DFT results

r2SCAN+rVV10 run on Pd8Te in #139 finished: spin polarization P of the electric current (P < 0 for minority spin) = 0.00 %, RMS Fermi velocity vF,rms = 3.36 10⁵ m/s, minimum directional plasma frequency = 4.23 eV, ρλ product = 10.1 10⁻¹⁶ Ω m², resistivity–mean free path product along the most favorable axis = 9.2 10⁻¹⁶ Ω m², resistivity–mean free path product along the least favorable axis = 10.7 10⁻¹⁶ Ω m²